First-principles data

When TiMoReS<sub>6</sub> (Cm) is calculated with HSEsol, the electronic DOS in a window of about ±0.2 eV centered on the Fermi energy is 0.111 states/eV per atom.
When a (101) film of ScAgAs2 (about 11 Å thick (on the ordered crystal's own axes), with Cd for the outermost Ag) is calculated with r2SCAN (remark: doubtful), the electronic DOS in a window of about ±0.2 eV centered on the Fermi energy is 0.257 states/eV per atom.
We ran r2SCAN on BaCa<sub>6</sub>(10-10) (R-3) (slab thickness = 9.5 Å) and found that its electronic DOS in a window of about ±0.2 eV centered on the Fermi energy is 1.507 states/eV per atom.
When a (110) film of Ta2WCu (about 9 Å thick, with Ag for the outermost Cu) is calculated with HSE06, the electronic DOS in a window of about ±0.2 eV centered on the Fermi energy is 0.608 states/eV per atom.